Computed values

Formula	Space group	Theory	Result
BaN (barium nitride)	No. 12	r2SCAN+rVV10	magnetic polarization J 0.062 T; spin polarization P at the Fermi energy -27 %
Cs2ZrAs2O6	No. 164	r2SCAN + SOC	magnitude of the valence-band spin splitting 0.00 meV; valence-band spin-splitting constant 0.00 eV Å; conduction-band spin splitting 0.00 meV; k-linear conduction-band spin-splitting coefficient 0.00 eV Å